{"compound": "Fe4PtPd", "space_group": "F-43m", "system": "Cr substituting for Fe, 1 in 16", "method": "PET-OMat-S (machine-learned potential)", "energy of substitution [eV]": 0.11}
{"compound": "RbGaCr2O8", "space_group": "C2/m", "system": "Ca substituting for Rb, 1 in 4", "method": "r2SCAN+rVV10", "remark": "doubtful: it includes the strain energy of another functional's geometry", "energy of substitution [eV]": -1.77}
{"compound": "Ca₆Si₂O", "space_group": "No. 14", "system": "Sr-on-Ca substitution (site 1 of 3), 1/24 substitution", "method": "r2SCAN+D3(BJ)-ATM", "remark": "doubtful: it includes the strain energy of another functional's geometry", "energy of substitution [eV]": 0.31}
{"compound": "La₅Co₂Te", "space_group": "No. 69", "system": "Se-on-Te substitution, 1/4 substitution", "method": "PET-MAD-S 1.6 (machine-learned potential)", "energy of substitution [eV]": -0.39}
{"compound": "hexagonal perovskite Ba₅Ta₄O₁₅", "system": "Bi-on-Ta substitution (3-fold site), 1/4 substitution", "method": "GGA-PBEsol", "energy of substitution [eV]": 8.20}
{"compound": "Ga₃AlAs₃Sb", "space_group": "No. 160", "system": "P-on-As substitution (site 2 of 3), 1/12 substitution", "method": "GGA-PBEsol", "energy of substitution [eV]": -0.05}
{"compound": "ZrPtGe", "space_group": "No. 186", "system": "Ga-on-Ge substitution, 1/12 substitution", "method": "HSE", "energy of substitution [eV]": -0.22}
{"compound": "Sr₅Ir₃O₁₂", "space_group": "No. 189", "system": "Pt-on-Ir substitution, 1/6 substitution", "method": "r²SCAN", "energy of substitution [eV]": 0.72}